| Formula | Space group | Case | Method | Remark | Result | experiment |
|---|---|---|---|---|---|---|
| BaSO4 | Pnma | - | DFT-PBEsol | - | volumetric mass density 4.53 g cm⁻³; formation energy ΔEcp relative to the most competing phases -151 meV atom⁻¹ | density = 4.5 g/cm³ (rhombic) |
| SrGa2O4 | P21 | - | DD-r²SCANH with spin-orbit coupling | - | DD-r2SCANH minimum direct gap minus fundamental gap 0.00 eV | - |
| tetragonal YGa6 | P4/nbm, #125 | - | DFT (r2SCAN) | - | net magnetic moment μ 0.00 μB/atom | - |
| zircon-type tantalum borate | - | H(i) center | DFT (r2SCAN) | may include the filling of a band | single-atom hydrogen binding energy in the host -2.29 eV | - |
| orthorhombic Al2Te2S | Imm2, #44 | - | r²SCAN+rVV10 | - | volumetric mass density 3.93 g cm⁻³; formation energy ΔEcp relative to the most competing phases 45 meV atom⁻¹; cohesive energy per atom 3.83 eV per atom | - |
| rhombohedral Sc6NbTe7I7 | R32, #155 | - | r²SCAN+D4 | the magnetic order is undecided | net magnetic moment μ 0.10 μB/atom | - |
| cubic Pb3Sb3O11 | Pn-3, #201 | - | DFT (r2SCAN) | - | modulus of rigidity (G) 64 GPa; Young's modulus (Y) 164 GPa | - |
| V3Mn5Si16 | Fmmm | (111) surface | DFT (r2SCAN) | - | E_surf 2.00 J/m2 | - |
| hexagonal YNi2Zn3 | P6/mmm, #191 | - | DFT (r2SCAN) | - | net magnetic moment μ 0.00 μB/atom | - |
| GaAlTe2 | R3m | (0001) surface | DFT (r2SCAN) | - | E_surf 0.03 J/m2 | - |
| orthorhombic ScH2Br | Pca21, #29 | neutral V(Sc) center, μ_Sc at the Sc-rich limit | DFT (r2SCAN) | - | formation energy 5.13 eV | - |
| monoclinic HgScAlSiO6 | C2, #5 | - | DFT (r2SCAN) | - | E_form -2.76 eV per atom | - |